## gaseous CaF2⁺, doublet, cation of: calcium difluoride
ωB97X-D3(BJ) results
energy of zero-point vibrations: 0.078 eV

## gas-phase dissociative ionization e⁻ + MoCl3(OMe) → MoCl3 + OCH3⁺ (rearranged) + 2 e⁻
CCSD(T)//ωB97X-D3(BJ) results
remark: not checked against measurements
thermochemical threshold E_th(0 K): 10.49 eV

## N_O defect in a-In-Ga-Zn-O with a cation ratio of In:Ga:Zn = 1:4:1, on a threefold O site with Ga neighbors at 1.80, 1.81 and 2.03 Å in the pristine host, Fermi energy at the conduction band edge, with respect to ½N2 and ½O2
HSE06 (relaxed in HSE06) results
remark: a learned potential made the glass; not checked against measurements, and a related check on crystals missed; one site in one model
formation energy at charge 0: 4.71 eV
formation energy at charge -1: 4.09 eV

## amorphous Si3N4 film surface with NH2 and NH site densities of 4.3 and 4.3 nm⁻², respectively, reaction N-H* + MoO2Cl2 → N-MoO2Cl* + HCl at a full inhibitor layer of 1,2,4-triazole (bound by triazole + NH2* → C2H2N3* + NH3; 3.4 per nm²), simulation cell cross-section 1.16 nm²
HSE06-D3(BJ)//r²SCAN+rVV10 results
remark: not checked against measurements; its edge-sharing tetrahedra may be unusually reactive; one patch of a glass that a learned potential made; other bonds change too; the slab has a lower form
ΔE_rxn (separated reactants → adsorbed products): -0.31 eV
energy of the separated products relative to the separated reactants: 0.52 eV

## gas-phase formation of Ir(SiH3)(CO)3 and CH3CHCH2 from Ir(CH2CHCH2)(CO)3 and SiH4 by silylation
transition-state theory with Eckart tunneling on PW6B95-D3(BJ)//ωB97X-D3(BJ) results
remark: not checked against measurements; part of the path wasn't followed, so the barrier may be higher; one step's saddle wasn't found in DFT
log10 of the high-pressure-limit rate constant (cm³ molecule⁻¹ s⁻¹) at 100 °C: -22.1
log10 of the high-pressure-limit rate constant (cm³ molecule⁻¹ s⁻¹) at 200 °C: -20.2
log10 of the high-pressure-limit rate constant (cm³ molecule⁻¹ s⁻¹) at 300 °C: -18.9
log10 of the high-pressure-limit rate constant (cm³ molecule⁻¹ s⁻¹) at 400 °C: -17.9

## gas-phase reaction Ca(OEt)2 → CaH(OEt) + MeCHO
ωB97M-V//PBE0-D3(BJ) results
remark: not checked against measurements
heat of reaction at 298 K (ΔH, negative if exothermic): 217.5 kJ/mol
ΔG (298 K, 1 bar): 167 kJ/mol
ΔG (500 K, 1 bar): 131 kJ/mol
ΔG (700 K, 1 bar): 95 kJ/mol

## non-crystalline In–Ga–Zn oxide with [In]:[Ga]:[Zn] = 2:1:1, Ga atom (bonded to 4 O at 1.80 to 1.91 Å), non-defective cell, melt-quench realization 3
LAK on r²SCAN geometries results
remark: such values missed their lab check; a learned potential made the glass
⁷¹Ga NMR quadrupolar coupling parameter C_Q: 21.5 MHz

## a Si dangling bond (backed by three O) with added H near the interface of SiO2 on Si(001), 3.1 Å into the amorphous SiO2 from interface 1
r2SCAN results
remark: one site in one model; this method missed its lab check
d(Si-H), q = 0: 1.460 Å
harmonic Si-H stretching-mode wavenumber (q = 0): 2344 cm^-1
anharmonic Si-H stretch LVM frequency, charge state 0: 2280 cm^-1
harmonic vibrational frequency of the Si-D stretch, charge 0: 1687 cm^-1
anharmonic Si-deuterium stretching vibrational frequency in the 0 charge state: 1653 cm^-1

## Ni/Si-terminated NiSi(111) with adsorbed SiFN(CH3)2
RPBE//rev-vdW-DF2 results
remark: the same calculation in rev-vdW-DF2 missed its lab check; the surface itself rearranges
formation energy w.r.t. CH4(g), NH3(g), SiH4(g), HF(g) and H2(g): 0.48 eV

## gaseous Mo(NCMe)2⁻, quartet, anion of: bis(acetonitrile)molybdenum
B2GP-PLYP-D3(BJ)//ωB97X-D3(BJ) results
ΔE_elec(sextet − quartet): 0.30 eV

## the reaction Me-amd* + NH3* → HMe-amd* + NH2* on Cu(111), HMe-amd: N,N'-dimethylacetamidine, Me-amd: N,N'-dimethylacetamidinate
harmonic transition-state theory on r²SCAN+rVV10//rev-vdW-DF2 results
remark: the same calculation in rev-vdW-DF2 missed its lab check on barriers
log10 of the forward rate constant in s⁻¹ at 200 °C, per site at unit coverages: 3.5
log10 of the forward rate constant in s⁻¹ at 300 °C, per site at unit coverages: 4.8
log10 of the forward rate constant in s⁻¹ at 400 °C, per site at unit coverages: 5.7
log10 of the site-normalized backward rate constant in s⁻¹ at unit coverages, 300 °C: 10.4

## gas-phase reaction PPh3 → PPh2 + Ph
PBE0-D3(BJ) results
P-C internuclear distance to the outgoing ligand in the undissociated reactant: 1.829 Å
summed Wiberg-Mayer bond order to the departing ligand: 0.95
relaxed bond stiffness (inverse compliance) of the bond being cleaved: 298 N/m
q_Bader(leaving ligand) in the reactant: -0.54 e
D_e to unrelaxed fragments: 360 kJ/mol

## atomic Cl/RuO2(110), clean surface, coverage of 0.85 × 10¹⁴ cm⁻²
vdW-DF2 results
shortest bond from adsorbate Cl to surface Ru: 2.34 Å

## gas-phase reaction AlH3(NEtMe2) + HF → AlH2F(NEtMe2) + H2
transition-state theory on ωB97M(2)//PBE0-D3(BJ) results
remark: not checked against measurements; the reactants first form a complex; the barrier from the reactants' complex may be much higher
log10 of the pseudo-first-order rate coefficient (s⁻¹) at 200 °C under 100 Pa of the co-reactant: 1.8
log10 of the pseudo-first-order rate coefficient (s⁻¹) at 300 °C under 100 Pa of the co-reactant: 1.9
log10 of the pseudo-first-order rate coefficient (s⁻¹) at 400 °C under 100 Pa of the co-reactant: 1.9

## wurtzite Al0.75Sc0.25N doped with 8.33% La on the cation sites, (0001) film with ε_xx = ε_yy = -1% in the film plane, one Al32Sc12La4N48 SQS supercell, all dipoles reversed together via the layered hexagonal structure
r2SCAN results
remark: the same calculation in r2SCAN+rVV10 missed its lab check; real films switch at far lower fields
intrinsic E_c from the steepest slope of the path (forward): 34.5 MV/cm
E_c (intrinsic, max. path slope, backward): 32.9 MV/cm

## amorphous Al2O3 with 7.2 OH per nm², reaction O-H* + MoO2Cl2 → O-MoO2Cl* + HCl at a full inhibitor layer of pivalic acid (bound by tBuCOOH + OH* → C5H9O2* + H2O; 3.6 per nm²), 1.11 nm² cell
rev-vdW-DF2//r²SCAN+rVV10 results
remark: not checked against measurements; one patch of a glass that a learned potential made; other bonds change too; the slab has a lower form
energy of the separated products relative to the separated reactants: 2.31 eV

## N_O defect in a-In-Zn-O (In/Zn = 2/1), O site, originally CN = 4 with r(O–In) = 2.07, 2.15, 2.23, 2.52 Å
DD-PBE0 results
remark: a learned potential made the glass; not checked against measurements, and a related check on crystals missed; one site in one model
(+1/-1) level's depth below the conduction band minimum: 0.46 eV
(+1/-1) level relative to the valence band maximum: 2.17 eV

## clean W(110) surface, one impact of a neutral 5 eV H atom, normally incident on a substrate at 0 K, aimed 0.1 Å off the outermost tungsten atom, along a line 0.10 Å from top-layer tungsten and 1.48 Å from tungsten 2.1 Å beneath the top
r²SCAN molecular dynamics results
remark: not checked against measurements; one trajectory, not a mean; leaves out the loss to the electrons, which may be larger
kinetic energy retained by the reflected hydrogen: 4.91 eV
final-to-initial energy ratio of scattered H: 98.3 %
outgoing angle of the reflected hydrogen atom with respect to the surface normal: 12 degrees
scattering angle of reflected H relative to the incident direction: 168 degrees

## yttrium aluminum garnet (Y3Al5O12), zinc incorporated on the yttrium sublattice
HSE06 results
remark: a lower state may be missing; the host's gap may be too narrow; not checked against measurements
(+2/+1) level relative to the valence band maximum: 0.45 eV
(+2/+1) level's depth below the conduction band minimum: 5.85 eV
(+1/0) level relative to the valence band maximum: 0.73 eV
(+1/0) level's depth below the conduction band minimum: 5.57 eV
(0/-1) level relative to the valence band maximum: 1.13 eV
(0/-1) level's depth below the conduction band minimum: 5.16 eV

## periodic (001) heterostructure of alternating SrTiO3 and CaHfO3 perovskite layers, unstressed stack of alternating 1- and 1-cation-plane slabs, Pc
PBEsol results
remark: not checked against measurements
lowest optical phonon frequency ω(Γ) for the 40-atom cell with no LO-TO correction: 61 cm^-1
Gamma-point frequency of the top optical branch (40-atom cell, nonanalytic term omitted): 821 cm^-1

## non-crystalline In–Ga–Zn oxide with [In]:[Ga]:[Zn] = 5:1:3, In atom (neighbours O at 2.09, 2.09, 2.10 and 2.14 Å; nearest metal In at 3.01 Å; 2.12 Å from the defect) at an O vacancy (charge +1; the missing O was bonded to 4 In; nearest metals In at 1.9 Å, In at 2.1 Å, In at 2.1 Å, In at 2.5 Å and Zn at 3.2 Å)
r2SCAN results
remark: not checked against measurements; a learned potential made the glass; the structure isn't a minimum in HSE06; it may ionize in a larger cell; this method's Ga and In couplings were 30 to 70% too small in two measured radicals; the isotropic part lacks core polarization; this form is never the stable one in HSE06
¹¹⁵In isotropic hyperfine coupling constant: 572 MHz
smallest-magnitude principal value of the ¹¹⁵In hyperfine tensor: 540 MHz
principal value of A(¹¹⁵In) with the second-largest magnitude: 542 MHz
largest-magnitude eigenvalue of the In-115 hyperfine matrix: 634 MHz

## a Si dangling bond (backed by three N) with P in place of the Si near the interface of Si3N4 on the polar faces of GaN, 1.0 Å into the amorphous Si3N4 from interface 2, the N face, (000-1), of GaN against Si3N4
TASK results
remark: one site in one model; one charge is only metastable; the glass itself may hold the carrier; the same calculation in HSE06 missed its lab check
trap energy E_T − E_V for the -1/-2 transition, with respect to the GaN valence band: 3.69 eV

## the reaction cyclo[C(CH2CH3)(SiH2)CHCHCHCH]* → (EtCp)* + SiH2* on Si-terminated IrSi(011) (axes b < a < c)
r²SCAN+rVV10//rev-vdW-DF2 results
remark: not checked against measurements
reaction energy with each species adsorbed separately: 0.06 eV

## amorphous SiO2 with 4.1 OH per nm², reaction O-H* + Ru(dmpd)2 → O-Ru(dmpd)* + Hdmpd (Ru(dmpd)2 = bis(2,4-dimethylpentadienyl)ruthenium) at a full inhibitor layer of bis(dimethylamino)dimethylsilane (bound by SiMe2(NMe2)2 + H* → SiC4H12N* + C2H7N; 2.1 per nm²), 1.45 nm² cell
ωB97M-V//r²SCAN+rVV10 results
remark: not checked against measurements; one patch of a glass that a learned potential made; the separated products may be too high; the slab has a lower form
energy of the separated products relative to the separated reactants: 1.46 eV

## isolated Cl⁰–Ag⁰ atom pair, lowest electronic state found, relative to the separated-atom limit
scalar-relativistic Hartree-Fock results
remark: not checked against measurements
interaction potential at an internuclear distance of 2 Å: -1.061 eV

## Si-N bond breaking by H2O (H2SO4-assisted, aqueous, Si3N4 cluster model Si(NHSiH3)3-NH2), 3 more waters included explicitly, 1 mol dm⁻³ etchant with its components already associated, proceeds associatively
ωB97M-V/C-PCM//B3LYP-D4 results
remark: this method missed its lab check
reactant-complex free energy at 25 °C, referenced to the free reactants: -32.1 kJ/mol
G_rel of the 1st TS (forming Si–O bond, 25 °C, zero at separated reactants): 8.7 kJ/mol
free energy of intermediate 1 (adduct) at 25 °C with respect to the separated reactants: -2.1 kJ/mol
ΔG‡(TS2, H transfer) measured from the separated reactants at 25 °C: 7.8 kJ/mol
ΔG(separated reactants → adduct Int2) at 25 °C: 3.3 kJ/mol
Gibbs energy of the third reaction intermediate (adduct) minus the summed Gibbs energies of the individual reactants at 25 °C: -47.9 kJ/mol

## surface reaction between Al(CH3)3* and MoOCl3* giving Al(CH3)3Cl* and MoOCl2* on molybdenum (110)
harmonic transition-state theory on rev-vdW-DF2 results
remark: this method missed its lab check on barriers; only an estimate, as no saddle converged
log10 of the forward rate constant in s⁻¹ at 200 °C, per site at unit coverages: 2.5
log10 of the forward rate constant in s⁻¹ at 300 °C, per site at unit coverages: 4.5
log10 of the forward rate constant in s⁻¹ at 400 °C, per site at unit coverages: 5.9

## Si, palladium on a lattice site, spin magnetic moments of 1 and 0 μB in charge states +1 and 0, respectively
DD-r²SCAN results
remark: the spin is unsure; the carrier changes its orbital on the way; such barriers missed their lab check, and real ones can be far lower
Marcus activation energy for hole capture by the defect in charge state 0: 0.05 eV

## 4H-SiC, iron incorporated on the silicon sublattice, 4H polytype, charge +2, spin 1, on the hexagonal site of Si, about C3v symmetry, nucleus: Fe with 4 C at 1.91 Å, part of the defect and with the most spin
DD-PBE0 on HSE06 geometries results
remark: transition-metal guests' couplings missed their lab check; may be spin-contaminated; the orbital term is left out, and may be large
isotropic hyperfine constant a of iron-57: -8.40 MHz
anisotropic ⁵⁷Fe hyperfine coupling constant b (A∥ = a + 2b): 0.02 MHz

## Zr5AgPb3 (space group P6_3/mcm)
r2SCAN results
cell parameter a: 8.839 Å
unit-cell parameter c: 5.975 Å

## LiIrIn2 (space group Fm-3m), monocrystalline with (110) top facet, current flow along [1-10], zero surface specularity
r²SCAN + a Boltzmann size-effect model results
remark: not checked against measurements; its bulk resistivity comes from a calculation that missed its lab check
resistivity of a 5 nm wide square wire at 295 K: 28.5 micro-ohm cm
resistivity of a 10 nm wide square wire at 295 K: 18.5 micro-ohm cm
resistivity of a 20 nm wide square wire at 295 K: 13.5 micro-ohm cm

## a-Ga-Zn-O (cation ratio Ga:Zn = 5:1), O atom (bonded to 2 Ga and 1 Zn; 2.77 Å from the defect) at an O vacancy (charge 0; the missing O was bonded to 3 Ga; nearest metals Ga at 1.5 Å, Ga at 1.9 Å, Ga at 2.5 Å, Ga at 3.1 Å and Ga at 3.5 Å)
LAK on r²SCAN geometries results
remark: such values missed their lab check; a learned potential made the glass
electric quadrupole coupling constant C_Q of the O-17 nucleus: -4.46 MHz